Simulation summary

1. Ti3FeS6 (space group R-3): PBEsol+DMFT largest lasting moment of a d shell in the paramagnet 1.093 μB, largest instantaneous moment of a d shell 1.909 μB, mass enhancement of the quasiparticles 1.708
2. Sn2GeSeTe2 (space group P3m1): PET-MAD-S 1.6 (machine-learned potential) volume 29.7 Å³/atom
3. α-quartz silica, shear strain of +2.4% between the [11-20] and [0001] directions: DD-RSH-CAM onset of strong absorption (10 per μm) 12.40 eV, reflectance at 589 nm 3.157 %, refractive index at 589 nm 1.432, extinction coefficient at 589 nm 0.000, refractive index at 193 nm 1.478, extinction coefficient at 193 nm 0.000 [measured: unstrained SiO2 (quartz, P3121): refractive index 1.553 (at 589.3 nm, 293 K)]
4. Ta2NbC3 (space group I4/mmm): AM05 (remark: doubtful: it includes the strain energy of another functional's geometry) energy relative to the Cmcm order -1.383 meV/atom